When FeMoF5 (space group C2/c) is calculated with r2SCAN+U (remark: has imaginary modes; without LO-TO splitting), the highest zone-center phonon frequency is 630 cm⁻¹. When hexagonal Y(OH)3 (space group P63/m) is calculated with r²SCAN, the strongest Raman line is 3788 cm-1, the strongest Raman line percent of area is 44, the strongest Raman line efficiency is 160 ×10⁻⁹ per cm per sr, the total Raman efficiency is 360 ×10⁻⁹ per cm per sr and the mean electronic permittivity is 3.13. We ran r²SCAN on ErMoO4Cl (space group C2/m) and found that its mean on site force constant (Er) is 189 N/m, its mean on site force constant (Mo) is 972 N/m, its mean on site force constant (O) is 265 N/m and its mean on site force constant (Cl) is 72 N/m. When BaSrBi2O6 (space group P21) is calculated with r2SCAN+SOC (remark: The undoped crystal's own electrons and holes change the coefficient by 10 μV/K or more up to 10¹⁸ per cm³ at 600 K and up to 10¹⁹ at 900 K, and the second set's often at heavier doping and lower temperature too. Those values, of which some even have their sign reversed, hang on the gap, and on giving electrons and holes the same relaxation time. r2SCAN usually makes a gap too narrow. HSE06 gives these bands a gap of 1.00 eV), the undoped conductivity over relaxation time (best conducting, 600 K) is 0.033 ×10¹⁸ per Ω m s, the undoped conductivity over relaxation time (best conducting, 900 K) is 0.39 ×10¹⁸ per Ω m s, the undoped conductivity over relaxation time (second, 600 K) is 0.032 ×10¹⁸ per Ω m s, the undoped conductivity over relaxation time (second, 900 K) is 0.38 ×10¹⁸ per Ω m s, the undoped conductivity over relaxation time (third, 600 K) is 0.021 ×10¹⁸ per Ω m s and the undoped conductivity over relaxation time (third, 900 K) is 0.27 ×10¹⁸ per Ω m s. When Cu2ZrTeSe2 (space group C2/m) is calculated with HSE06+SOC, the undoped Seebeck coefficient (best conducting, 300 K) is 452 μV/K, the undoped Seebeck coefficient (best conducting, 600 K) is 237 μV/K, the undoped Seebeck coefficient (best conducting, 900 K) is 152 μV/K, the undoped Seebeck coefficient (second, 300 K) is 701 μV/K, the undoped Seebeck coefficient (second, 600 K) is 406 μV/K and the undoped Seebeck coefficient (second, 900 K) is 317 μV/K. We ran r²SCAN on chalcopyrite ZnGeN2 and found that its largest Pockels coefficient is 0.42 pm/V, its largest n3r is 5.60 pm/V and its largest n3r over the permittivity along the field is 0.56 pm/V. We ran r2SCAN+rVV10 and r2SCAN on K6CdTe4 (space group P63mc) (remark: signs depend on the cell's orientation) and found that its piezoelectric stress coefficient (e15) is 0.02 C/m², its piezoelectric stress coefficient (e31) is 0.14 C/m² and its piezoelectric stress coefficient (e33) is -0.46 C/m². We ran HSE06+SOC on mobile holes (h⁺) in rosenhahnite (Ca3Si3O8(OH)2) (remark: The holes are so heavy that they may hop rather than move in bands, which the calculation assumes) and found that its Seebeck coefficient at 900 K (doping 1e+18 per cm³) is 767 μV/K, its Seebeck coefficient at 900 K (doping 1e+19 per cm³) is 569 μV/K, its Seebeck coefficient at 900 K (doping 1e+20 per cm³) is 370 μV/K and its Seebeck coefficient at 900 K (doping 1e+21 per cm³) is 175 μV/K. We ran r2SCAN+SOC on RbC8 (space group Fddd) (remark: The undoped crystal's own electrons and holes change the coefficient by 10 μV/K or more up to 10²¹ per cm³ at 300 K, up to 10²¹ at 600 K and up to 10²¹ at 900 K, and the second set's often at heavier doping and lower temperature too. Those values, of which some even have their sign reversed, hang on the overlap, and on giving electrons and holes the same relaxation time. r2SCAN can close a real gap. HSE06 gives these bands no gap) and found that its undoped conductivity over relaxation time (a, 300 K) is 470 ×10¹⁸ per Ω m s, its undoped conductivity over relaxation time (a, 600 K) is 470 ×10¹⁸ per Ω m s, its undoped conductivity over relaxation time (a, 900 K) is 470 ×10¹⁸ per Ω m s, its undoped conductivity over relaxation time (b, 300 K) is 470 ×10¹⁸ per Ω m s, its undoped conductivity over relaxation time (b, 600 K) is 470 ×10¹⁸ per Ω m s and its undoped conductivity over relaxation time (b, 900 K) is 470 ×10¹⁸ per Ω m s. We ran r2SCAN and HSE06 on Gd2SiO5 (space group C2/c) and found that its highest polar longitudinal frequency is 1046 cm-1. We ran r2SCAN+rVV10 on BaAgScSe3 (space group P21/m) (at 300 K) and found that its frequency below which heat is carried in 100 nm grains (50%) is 37 cm-1 and its frequency below which heat is carried in 100 nm grains (90%) is 159 cm-1. We ran r2SCAN+SOC on NbSeCl3 (space group P2/c) (remark: The undoped crystal's own electrons and holes change the coefficient by 10 μV/K or more up to 10¹⁹ per cm³ at 900 K, and the second set's often at heavier doping and lower temperature too. Those values hang on the gap, and on giving electrons and holes the same relaxation time. r2SCAN usually makes a gap too narrow. HSE06 gives these bands a gap of 1.81 eV) and found that its undoped carriers of each sign (600 K) is 1.5e+16 per cm³ and its undoped carriers of each sign (900 K) is 9.3e+17 per cm³. We ran r²SCAN on Zr2FeNiSb2 (space group I-42d) (at 600 K) and found that its lattice thermal conductivity (a) is 8.3 W/(m K), its lattice thermal conductivity (b) is 8.3 W/(m K) and its lattice thermal conductivity (c) is 8.4 W/(m K). When MgCd2S3 (space group Imm2) is calculated with r²SCAN, the largest longitudinal e is 0.35 C/m², the largest longitudinal d is 6.5 pC/N, the largest shear d is 11.3 pC/N, the size of hydrostatic d is 0.0 pC/N, the largest longitudinal g is 87.7 mV m/N and the largest thickness coupling k2 is 1.8 %. When NbP2 (space group C2/m) is calculated with r²SCAN (remark: may be too low, without LO-TO splitting), the highest phonon frequency is 462 cm-1. When negative charge carriers (e⁻) in SrSbSe2F (space group P4/nmm) is calculated with r2SCAN+SOC (remark: The undoped crystal's own electrons and holes change the coefficient by 10 μV/K or more up to 10¹⁹ per cm³ at 300 K, up to 10²⁰ at 600 K and up to 10²⁰ at 900 K, and the second set's often at heavier doping and lower temperature too. Those values, of which some even have their sign reversed, hang on the gap, and on giving electrons and holes the same relaxation time. r2SCAN usually makes a gap too narrow. HSE06 gives these bands a gap of 0.06 eV), the highest power factor over relaxation time (with a coefficient of at least 100 microvolt per K, 300 K) is 6.0 ×10¹⁰ W/(m K² s) and the highest power factor over relaxation time (with a coefficient of at least 100 microvolt per K, 600 K) is 120 ×10¹⁰ W/(m K² s).